formula  system  theory  remark  QTAIM charge of the Ag atom with the defect in the 0 charge state [e]
cuprite copper(I) oxide  point defect Agᵢ  r2SCAN meta-GGA  this charge state isn't settled  0.04